Computed values

r2SCAN+rVV10 shifted to the HSE06 gap gives RaMg2Se3 in Immm a direct absorption edge (α = 1 μm⁻¹) of 3.13 eV, a computed absorption edge offset above E_g of 0.48 eV, a direct absorption edge (α = 10 μm⁻¹) of 3.76 eV, an α_dir(589 nm) of 0.00 per μm and a photovoltaic efficiency limit of a 0.5 μm film from direct optical transitions of 3.4 %. r2SCAN+U predicts that RbIn2UBr6 in R3 has an E(VB) − E(VB−1) in the spin channel of the valence-band maximum of 0.00 eV and a separation of the valence-band edges of the two spin channels of 1.17 eV. DFT-r2SCAN gives Sr2NiAs2 in C2/m a bare plasma frequency ω_pl of 2.30 eV, an rms electron group velocity at E_F of 3.11 ×10⁵ m/s, an electrical resistivity times electron MFP of 32.4 ×10⁻¹⁶ Ω m², a plasma frequency along the direction where it is lowest of 0.93 eV, a max. plasma freq. of 3.48 eV and a product of resistivity and electron mean free path along the most favourable axis of 16.6 ×10⁻¹⁶ Ω m². DFT-r2SCAN gives Ca2Zn3In in Cm an average Bader volume per Ca atom of 14.9 Å³, an average Bader volume per Zn atom of 24.2 Å³ and an average Bader volume per In atom of 31.3 Å³. r2SCAN+U predicts that Li3Co3FeO8 in C2/m has a principal EFG component V_zz at the Fe site of 17.6 ×10²¹ V/m² and a quadrupole asymmetry parameter for iron of 0.27. r2SCAN+rVV10 predicts that Sr2Pd3PtBi4 in P-4m2 has a nearest-neighbour Pd–Bi distance of 2.68 Å, a nearest-neighbour Pt–Bi distance of 2.76 Å and a nearest-neighbour Sr–Pd distance of 3.50 Å. DFT-r2SCAN predicts that Hf3Ti2Ge3 in P63/mcm has a computed bandgap of 0.0 eV. r2SCAN+rVV10 predicts that Ta2PtSe2S4 in C2/m has a bulk modulus K of 46 GPa. r2SCAN+rVV10 predicts that Mg2SnCl6 in P-31m has a principal EFG component V_zz at the Cl site of -7.59 ×10²¹ V/m², a quadrupole asymmetry parameter for chlorine of 0.68, an abs(C_Q) for Cl of 15.0 MHz and a highest-frequency Cl NQR line of 8.06 MHz. DFT-r2SCAN gives Rb3K2TlF6 in C2/m an E above hull of 13 meV per atom, a cohesive energy (E_coh) of 3.65 eV per atom, a D_calc of 4.29 g/cm3 and a formation energy E_f calculated with spin–orbit coupling (SOC) of -2.697 eV per atom. DFT-r2SCAN gives Sc4SiC2Sb in P-6m2 a hyperbolic window width of 0.42 eV and an absorptive part ε_2 of the interband dielectric function averaged from 800 to 2500 nm of 14. DFT-r2SCAN gives TiTa2AlC2 in P63/mmc a real part of the dielectric constant at a wavelength of 633 nm of 8.0 and an imaginary part of the dielectric function at 633 nm of 24.